Simulation summary

formula	space group	case	method	e²qQ/h of ²⁷Al [MHz]	site spin magnetisation (Voronoi-cell integration) [electrons]
wurtzite AlN	P63mc	Ga on Al's site next to a vacancy of Al, charge 0, spin 3/2, about Cs symmetry, nucleus: Al with 4 N at 1.86 to 1.89 Å, 1.86 Å from the atom with the most spin, mean of 2 alike, the lower in isotropic coupling's size of 2 such	r2SCAN on HSE06 geometries	-2.76	-0.002
alpha-Al2O3	R-3c	Sc on Al's site, charge -1, spin 1/2, about C1 symmetry, nucleus: Al with 6 O at 1.84 to 2.00 Å, 2.85 Å from the atom with the most spin	r2SCAN on HSE06 geometries	2.29	0.003